Crystal; Space group; Case; Theory; Unit-cell parameter a [Å]; Cell length c [Å]; Density [g/cm³]; Mean nearest-neighbor separation [Å]; Mean bond length between the Cr site and its 6 nearest neighbours [Å]
CrMoO₆; P4/mmm; under 5 GPa; PBEsol; 3.676; 7.301; 4.106; 1.814; 1.817